DFT results

Within transition-state theory on HSE06-D3(BJ)//r²SCAN+rVV10 with a ωB97M-V cluster correction, the reaction O-SnBr3* + H2O → O-SnBr2(OH)* + HBr (co-reactant's ligand exchange; following O-H* + SnBr4 → O-SnBr3* + HBr; the grafted Sn is bonded to one O of the surface) on (101) surface of α-cristobalite SiO2 with 4.9 Q³ silanols per nm² (calculated in a cell of 1.63 square nanometers) (remark: r2SCAN+rVV10 missed its lab check on barriers; the products lie above the transition state) is found to have a log_10 k(400 °C) for barrier crossing by the adsorbed reactant (k in s⁻¹) of 3.4.